Computed values

Within r2SCAN+U, a (11-20)-oriented Sr3MnSi2O8 surface (space group No. 164) (terminated by 2 O, with Sr3MnSi2O4 beneath) is found to have an outward relaxation of surface O atoms relative to the slab center of -0.08 Å.

A neutral S vacancy in BaLa2MnS5 (space group I4/mcm) (site 4c at 0 0 0, S-rich) was studied in r²SCAN, where its formation energy E_f equals 3.6 eV.